Crystal & Symmetry & Case & Functional & Total magnetic moment per atom [μB/atom] \\
\hline
Al1 Co1 Ir1 Mn1(110) surface & F$\bar{4}$3m & 10.3 Å thick & MGGAC & 1.19 \\
ordered MnAl$_{0.5}$Ga$_{2.5}$ & C222 & - & BLYP & 0.64 \\
Pd1 V2(100) surface & P4/nmm & 7.4 Å thick & DFT (LDA) & 0.31 \\
Hf1 S6 Sn1 V1 & Cm & isolated sheet, layer count 1 & rVV10 & 0.11 \\